Calculated properties

Crystal & Symmetry & Case & Functional & Remark & Result \\
\hline
orthorhombic tridymite (SiO2) & C2221, No. 20 & uniaxial strain ∥ [100]: -0.8% & SCAN+rVV10 & - & E(ε) − E(0) 0.367 meV per atom; σ (uniaxial, tension positive) -0.594 GPa \\
A15 Nb3Ge & - & uniaxial strain ∥ [001]: +1.5% & WC & doubtful & E(ε) − E(0) 0.679 meV per atom \\
zinc-blende BeS & F-43m & +1% uniaxial strain along [001] & PET-OMat-S (machine-learned potential) & - & E(ε) − E(0) 0.568 meV per atom; σ (uniaxial, tension positive) 1.246 GPa \\
ordered Hg0.75Zn0.25S0.5Te0.5 & Pmm2, No. 25 & biaxially strained by -2.4% in the (001) plane & r²SCAN & - & E(ε) − E(0) 5.120 meV per atom; average of the two in-plane principal stresses (tension taken as positive) -1.211 GPa \\
ordered ZrSi0.5Ge0.5O4 & I-4m2, No. 119 & biaxially strained by -1% in the (110) plane & SevenNet-l3i5 (machine-learned potential) & - & E(ε) − E(0) 2.117 meV per atom; average of the two in-plane principal stresses (tension taken as positive) -2.888 GPa \\
In5NP4 & R3m, No. 160 & uniaxial strain ∥ [0001]: +1.5% & GFN1-xTB (tight binding) & - & E(ε) − E(0) 1.472 meV per atom; σ (uniaxial, tension positive) 1.289 GPa \\
YScIn2N4 & P4/mmm & +1.2% biaxial strain in the (001) plane & rSCAN & - & E(ε) − E(0) 3.737 meV per atom; average of the two in-plane principal stresses (tension taken as positive) 3.882 GPa \\
AgTi4 & I4/mmm & +4.5% shear strain between [100] and [001] & EAM (force field) & - & E(ε) − E(0) 5.810 meV per atom; shear stress τ 2.316 GPa \\
chalcopyrite InAgSe2 & I-42d, No. 122 & uniaxial strain ∥ [110]: -4.5% & LDA & - & E(ε) − E(0) 7.720 meV per atom; σ (uniaxial, tension positive) -1.984 GPa \\
ordered Cd0.75Zn0.25Se0.75Te0.25 & Pm, No. 6 & -2.4% biaxial (010) strain at constant perpendicular cell length & GGA-PBEsol & - & E(ε) − E(0) 12.26 meV per atom; average of the two in-plane principal stresses (tension taken as positive) -3.052 GPa \\
Co2Si & Fm-3m, No. 225 & +2% biaxial (001) strain at constant perpendicular cell length & PET-OMat-S (machine-learned potential) & - & E(ε) − E(0) 11.82 meV per atom; average of the two in-plane principal stresses (tension taken as positive) 7.471 GPa \\
ZnS & P3m1 & -1.5% biaxial strain in the (10-10) plane & Stillinger-Weber (force field) & - & E(ε) − E(0) 3.048 meV per atom; average of the two in-plane principal stresses (tension taken as positive) -1.784 GPa \\